DFT results

Within r2SCAN+D3(BJ), CH7N7O4 (Pc) (remark: doubtful) is found to have an electron effective mass m* of 6.61 m₀.
Within r2SCAN+D3(BJ), C$_{16}$H$_{24}$B$_{2}$P$_{2}$ (P-1, no. 2) (P = 2 GPa) is found to have an electron effective mass m* of 2.33 m₀.
Within SCAN, AlGaBAs$_{3}$ (Cm, no. 8) (remark: doubtful) is found to have an electron effective mass m* of 0.28 m₀.
Within rVV10, Be$_{5}$Cd$_{3}$S$_{4}$Se$_{4}$ (P3m1, no. 156) is found to have an electron effective mass m* of 0.20 m₀.